HSE06 gives NaInSn2F8 (P2/m) a calculated bandgap energy of 4.0 eV.